First-principles data

gas-phase protolysis WH2Cp2 + HI → WH2CpI + CpH by ωB97X-D3(BJ) → length of the reacting W–C bond in the first reactant 2.22 angstrom, Mayer bond order of the first reactant's reacting tungsten–carbon bond 2.46, first reactant's Hirshfeld charge on tungsten 0.17 e, length of the hydrogen–iodine bond that reacts in the second reactant 1.61 angstrom, Mayer bond order of the second reactant's reacting hydrogen–iodine bond 0.99